Computed values

We ran r²SCAN+rVV10 on RbAcSnSe3 (space group P21/m) and found that its calculated energy band gap is 1.2 eV.

When CaS$_{4}$Y$_{2}$ (space group Fd$\bar{3}$m, cubic) is calculated with HSE06 hybrid DFT, the calculated energy band gap is 3.5 eV.

We ran HSE06 hybrid DFT on AgGeLaTe$_{3}$ (space group P2$_{1}$/m, monoclinic) and found that its calculated energy band gap is 1.4 eV.

We ran r2SCAN meta-GGA on InPtY$_{2}$ (space group P4/mmm, tetragonal) and found that its calculated energy band gap is 0.0 eV.